First-principles data

## 2D NbOCl2 (monolayer, NbOI2 prototype), -1% equibiaxial strain, relaxation seeded with a polar structure
GGA-PBEsol results
remark: not checked against measurements
lattice constant along the metal–oxygen chains: 3.830 Å
halogen-bridged lattice constant: 6.584 Å
vertical centre-to-centre distance between the highest and lowest atoms: 3.88 Å
metal–metal dimerization (long minus short M–M distance across the halogen bridges): 0.766 Å
2D polarisation P_∥ parallel to the layer: 102 pC/m
effective charge per metal atom averaged over the polar displacement: 10.6 e